trigonal SnGe₂STe₂ in P3̄m1, #164, at 3 GPa by PBEsol -> calculated band gap 0.00 eV
rhombohedral ordered W₀.₅Mo₀.₅O₃ in R3m, #160, -0.5% biaxial strain in the (0001) plane by r²SCAN0 -> calculated band gap 4.31 eV
ZrSeHBr in R3m by GW (G0W0@HSE06) -> calculated band gap 2.97 eV
tetragonal Rb₂TiClBr₅ in I4mm, #107 by r²SCAN0 -> calculated band gap 3.71 eV
cubic RuCu₇ in Fm3̄m, #225 by r²SCAN -> calculated band gap 0.00 eV
tetragonal CsMgP in P4/nmm, #129 by B3LYP -> calculated band gap 2.54 eV
orthorhombic TiVCr₂N₄ in Pmm2, #25, at 4.5 GPa by SCAN -> calculated band gap 0.00 eV
monoclinic NbSn₂S₆ in C2/m, #12 by r²SCAN+rVV10 -> calculated band gap 0.00 eV
tetragonal zircon BiVO4 in I41/amd, +1.5% uniaxial strain along [001] by HSEsol -> calculated band gap 3.77 eV
monoclinic Pb₂HgTe₂Cl₂ in C2/m, #12 by mBEEF -> calculated band gap 1.45 eV
hexagonal MgNi₂Te₃ in P6₃22, #182, +0.8% biaxial strain in the (0001) plane by HISS -> calculated band gap 0.00 eV
tetragonal CeIrAl₄Ga₂ in P4/mmm, #123, at 1.5 GPa by HSE06 -> calculated band gap 0.00 eV
orthorhombic YCu₂BiO₂Se₂ in Cmm2, #35, at 10 GPa by HSE06 -> calculated band gap 2.29 eV
triclinic MgGa₂SSe₃ in P1, #1, +1% uniaxial strain along [001] by HSE06 -> calculated band gap 3.06 eV
V2WFe in Fm-3m by OFR2 -> calculated band gap 0.00 eV
rhombohedral Sc₄Ag₂CuAl in R3̄m, #166 by HSEsol+SOC -> calculated band gap 0.00 eV